Calculated properties

r²SCAN+rVV10 with HSE06 band edges run on Cmc21 BaZnF4(010) on Fd-3m ZnFe2O4(110) finished: valence offset (film less substrate) = -3.00 eV, conduction offset (film less substrate) = 1.28 eV
r²SCAN+rVV10 run on Ti5Si3(10-10) on top of c-BN(110) finished: shortest distance across = 2.05 Å, interface dipole = -0.99 eV
r²SCAN+rVV10 run on R-3 NaBiO3(0001) on C2/m NiPS3(001) finished: work of separation = 0.35 J/m², shortest distance across = 3.05 Å, interface dipole = -0.38 eV
r²SCAN+rVV10 with HSE06 band edges run on WSi2N4/GeSe bilayer (remark: this method failed a lab check: barrier for holes) finished: hole barrier from the lower sheet into the upper = 0.756 eV
a dielectric-dependent hybrid+SOC run on junction between β-Ga0.75Al1.25O3 and β-AlGaO3, coherently strained to (010)-oriented β-Ga2O3 (remark: this method failed a lab check: barrier for holes) finished: hole barrier from the first layer into the second = -0.065 eV
r²SCAN+rVV10 with HSE06 band edges run on MoSi2N4/HfNCl bilayer (remark: this method failed a lab check: barrier for holes) finished: hole barrier from the lower sheet into the upper = -1.585 eV
r²SCAN+rVV10 with HSE06 band edges run on Mg2Si(110)/ZnSiAs2(110) heterojunction finished: valence offset (film less substrate) = 0.39 eV, conduction offset (film less substrate) = -0.77 eV
r²SCAN+rVV10 run on BaO2(001) on top of Sr2NBr(10-11) finished: work of separation = 0.39 J/m², shortest distance across = 2.54 Å, interface dipole = -0.87 eV
r²SCAN run on ErPt2 on Si(100) finished: interface energy = -0.04 J/m²
r²SCAN+rVV10 run on P-6m2 WN(10-10) on I-4m2 KGa3(112) finished: shortest distance across = 2.03 Å, interface dipole = 1.59 eV
r²SCAN run on ZrAg on Ga2AsP(001) finished: interface energy = -1.28 J/m²
HSE06+SOC run on junction between Sn0.09375Si0.90625 and Ge, coherently strained to (001)-oriented Si0.75Ge0.25 finished: electron barrier from the first layer into the second = 0.427 eV, hole barrier from the first layer into the second = -0.661 eV, theoretical first layer's gap = 0.818 eV, theoretical second layer's gap = 0.583 eV
r²SCAN+rVV10 run on ScPt3(111) on top of SrCaSi(001) finished: shortest distance across = 2.37 Å, interface dipole = 2.68 eV
r²SCAN+rVV10 run on Ir(001) on top of Cu2O(111) (cuprite type) finished: spacing = 1.76 Å
r²SCAN run on Mg0.6B0.4O1.2 gate dielectric on GaN (remark: a learned potential made the glass) finished: insulator density = 2.448 g/cm³, insulator's optical permittivity = 2.427
r²SCAN+rVV10 with HSE06 band edges run on P6/mmm LaGa2(10-11) on R-3m NaHF2(01-12) (remark: this method failed a lab check: a barrier's change between two metals on one substrate) finished: electron barrier = 2.11 eV, hole barrier = 7.31 eV